rhombohedral Co3Mn3Si2 [#160] / r²SCAN / ħω_p 2.79 eV / root mean square (RMS) electron velocity on the Fermi surface 3.19 ×10⁵ m/s / figure of merit ρ0λ 22.4 ×10⁻¹⁶ Ω m² / lowest plasma frequency ωp 1.96 eV / Drude plasma energy (maximum over directions) 3.12 eV / ρλ product along the best axis 18.2 ×10⁻¹⁶ Ω m²
LaTi2Pt2 [I4/mmm] / r²SCAN / ħω_p 4.29 eV / root mean square (RMS) electron velocity on the Fermi surface 4.23 ×10⁵ m/s / figure of merit ρ0λ 11.7 ×10⁻¹⁶ Ω m² / lowest plasma frequency ωp 3.79 eV / Drude plasma energy (maximum over directions) 4.52 eV / ρλ product along the best axis 10.7 ×10⁻¹⁶ Ω m²
SrMg22Zn6 [Fm-3m] / r²SCAN / ħω_p 4.69 eV / root mean square (RMS) electron velocity on the Fermi surface 6.68 ×10⁵ m/s / figure of merit ρ0λ 16.8 ×10⁻¹⁶ Ω m²
tetragonal IrRhSi2Sr2 [#115] / r2SCAN+rVV10 / ħω_p 3.50 eV / root mean square (RMS) electron velocity on the Fermi surface 5.17 ×10⁵ m/s / figure of merit ρ0λ 21.0 ×10⁻¹⁶ Ω m² / lowest plasma frequency ωp 3.19 eV / Drude plasma energy (maximum over directions) 4.05 eV / ρλ product along the best axis 16.4 ×10⁻¹⁶ Ω m²
tetragonal Ag2Ba5Ga [#140] / r²SCAN / ħω_p 1.60 eV / root mean square (RMS) electron velocity on the Fermi surface 2.31 ×10⁵ m/s / figure of merit ρ0λ 48.1 ×10⁻¹⁶ Ω m² / lowest plasma frequency ωp 1.38 eV / Drude plasma energy (maximum over directions) 1.70 eV / ρλ product along the best axis 43.7 ×10⁻¹⁶ Ω m²
triclinic AsAuSe [#1] / r²SCAN / ħω_p 4.68 eV / root mean square (RMS) electron velocity on the Fermi surface 9.36 ×10⁵ m/s / figure of merit ρ0λ 22.0 ×10⁻¹⁶ Ω m² / lowest plasma frequency ωp 1.47 eV / Drude plasma energy (maximum over directions) 7.69 eV / ρλ product along the best axis 8.53 ×10⁻¹⁶ Ω m²
IrGa2Sn [Cmcm] / r²SCAN / ħω_p 4.29 eV / root mean square (RMS) electron velocity on the Fermi surface 6.57 ×10⁵ m/s / figure of merit ρ0λ 18.5 ×10⁻¹⁶ Ω m² / lowest plasma frequency ωp 3.70 eV / Drude plasma energy (maximum over directions) 5.22 eV / ρλ product along the best axis 13.4 ×10⁻¹⁶ Ω m²
YScSb2 [P4/mmm] / r2SCAN+rVV10 / ħω_p 2.18 eV / root mean square (RMS) electron velocity on the Fermi surface 6.27 ×10⁵ m/s / figure of merit ρ0λ 67.4 ×10⁻¹⁶ Ω m² / lowest plasma frequency ωp 2.06 eV / Drude plasma energy (maximum over directions) 2.39 eV / ρλ product along the best axis 57.2 ×10⁻¹⁶ Ω m²
CaRh6Bi4 [P-6m2] / r²SCAN / ħω_p 2.89 eV / root mean square (RMS) electron velocity on the Fermi surface 3.66 ×10⁵ m/s / figure of merit ρ0λ 22.9 ×10⁻¹⁶ Ω m² / lowest plasma frequency ωp 2.77 eV / Drude plasma energy (maximum over directions) 3.12 eV / ρλ product along the best axis 20.6 ×10⁻¹⁶ Ω m²
tetragonal PdRh2Sc3 [#123] / r²SCAN / ħω_p 4.92 eV / root mean square (RMS) electron velocity on the Fermi surface 6.15 ×10⁵ m/s / figure of merit ρ0λ 13.2 ×10⁻¹⁶ Ω m² / lowest plasma frequency ωp 3.91 eV / Drude plasma energy (maximum over directions) 6.47 eV / ρλ product along the best axis 8.60 ×10⁻¹⁶ Ω m²
monoclinic Pt2Y3Zn4 [#12] / r²SCAN / ħω_p 4.26 eV / root mean square (RMS) electron velocity on the Fermi surface 4.69 ×10⁵ m/s / figure of merit ρ0λ 14.0 ×10⁻¹⁶ Ω m² / lowest plasma frequency ωp 3.67 eV / Drude plasma energy (maximum over directions) 5.02 eV / ρλ product along the best axis 11.0 ×10⁻¹⁶ Ω m²
rhombohedral CuNi2PdSc4 [#166] / r²SCAN / ħω_p 5.00 eV / root mean square (RMS) electron velocity on the Fermi surface 5.21 ×10⁵ m/s / figure of merit ρ0λ 10.6 ×10⁻¹⁶ Ω m² / lowest plasma frequency ωp 4.97 eV / Drude plasma energy (maximum over directions) 5.02 eV / ρλ product along the best axis 10.5 ×10⁻¹⁶ Ω m²
monoclinic Ir4La3Zn7 [#12] / r²SCAN / ħω_p 3.18 eV / root mean square (RMS) electron velocity on the Fermi surface 4.03 ×10⁵ m/s / figure of merit ρ0λ 21.4 ×10⁻¹⁶ Ω m² / lowest plasma frequency ωp 2.32 eV / Drude plasma energy (maximum over directions) 3.57 eV / ρλ product along the best axis 17.1 ×10⁻¹⁶ Ω m²
YRhCuGe2 [I-4m2] / r²SCAN / ħω_p 4.81 eV / root mean square (RMS) electron velocity on the Fermi surface 4.69 ×10⁵ m/s / figure of merit ρ0λ 11.4 ×10⁻¹⁶ Ω m² / lowest plasma frequency ωp 4.18 eV / Drude plasma energy (maximum over directions) 5.88 eV / ρλ product along the best axis 8.29 ×10⁻¹⁶ Ω m²
cubic CrH8Li6 [#225] / r²SCAN / ħω_p 1.55 eV / root mean square (RMS) electron velocity on the Fermi surface 2.88 ×10⁵ m/s / figure of merit ρ0λ 62.8 ×10⁻¹⁶ Ω m² / current spin polarisation P 100 %
orthorhombic HfIrZn [#63] / r²SCAN / ħω_p 5.14 eV / root mean square (RMS) electron velocity on the Fermi surface 7.21 ×10⁵ m/s / figure of merit ρ0λ 14.2 ×10⁻¹⁶ Ω m² / lowest plasma frequency ωp 3.59 eV / Drude plasma energy (maximum over directions) 6.47 eV / ρλ product along the best axis 10.1 ×10⁻¹⁶ Ω m²
Ag5In [Cmmm] / r²SCAN / ħω_p 8.08 eV / root mean square (RMS) electron velocity on the Fermi surface 12.8 ×10⁵ m/s / figure of merit ρ0λ 9.99 ×10⁻¹⁶ Ω m² / lowest plasma frequency ωp 7.88 eV / Drude plasma energy (maximum over directions) 8.27 eV / ρλ product along the best axis 9.43 ×10⁻¹⁶ Ω m²
tetragonal GeMnPt5 [#123] / r²SCAN / ħω_p 5.20 eV / root mean square (RMS) electron velocity on the Fermi surface 5.44 ×10⁵ m/s / figure of merit ρ0λ 11.5 ×10⁻¹⁶ Ω m² / lowest plasma frequency ωp 4.76 eV / Drude plasma energy (maximum over directions) 5.40 eV / ρλ product along the best axis 10.9 ×10⁻¹⁶ Ω m²
hexagonal InMgN2Zr4 [#187] / r²SCAN / ħω_p 2.82 eV / root mean square (RMS) electron velocity on the Fermi surface 3.20 ×10⁵ m/s / figure of merit ρ0λ 21.8 ×10⁻¹⁶ Ω m² / lowest plasma frequency ωp 2.39 eV / Drude plasma energy (maximum over directions) 3.01 eV / ρλ product along the best axis 20.3 ×10⁻¹⁶ Ω m²
trigonal C2NbP2V3 [#156] / r²SCAN / ħω_p 3.95 eV / root mean square (RMS) electron velocity on the Fermi surface 4.26 ×10⁵ m/s / figure of merit ρ0λ 13.9 ×10⁻¹⁶ Ω m² / lowest plasma frequency ωp 3.89 eV / Drude plasma energy (maximum over directions) 4.08 eV / ρλ product along the best axis 13.8 ×10⁻¹⁶ Ω m²
orthorhombic AlPd5Zn2 [#55] / r²SCAN / ħω_p 4.41 eV / root mean square (RMS) electron velocity on the Fermi surface 6.39 ×10⁵ m/s / figure of merit ρ0λ 17.2 ×10⁻¹⁶ Ω m² / lowest plasma frequency ωp 4.18 eV / Drude plasma energy (maximum over directions) 4.55 eV / ρλ product along the best axis 16.5 ×10⁻¹⁶ Ω m²
Mg4ZrRh5 [P4/mmm] / r²SCAN / ħω_p 5.26 eV / root mean square (RMS) electron velocity on the Fermi surface 6.57 ×10⁵ m/s / figure of merit ρ0λ 12.1 ×10⁻¹⁶ Ω m² / lowest plasma frequency ωp 5.09 eV / Drude plasma energy (maximum over directions) 5.34 eV / ρλ product along the best axis 11.4 ×10⁻¹⁶ Ω m²
tetragonal Ge2LaNb2 [#139] / r²SCAN / ħω_p 3.59 eV / root mean square (RMS) electron velocity on the Fermi surface 5.66 ×10⁵ m/s / figure of merit ρ0λ 23.1 ×10⁻¹⁶ Ω m² / lowest plasma frequency ωp 1.92 eV / Drude plasma energy (maximum over directions) 4.17 eV / ρλ product along the best axis 17.6 ×10⁻¹⁶ Ω m²
hexagonal InNiY [#189] / r²SCAN / ħω_p 3.71 eV / root mean square (RMS) electron velocity on the Fermi surface 3.38 ×10⁵ m/s / figure of merit ρ0λ 14.3 ×10⁻¹⁶ Ω m² / lowest plasma frequency ωp 3.10 eV / Drude plasma energy (maximum over directions) 4.70 eV / ρλ product along the best axis 9.10 ×10⁻¹⁶ Ω m²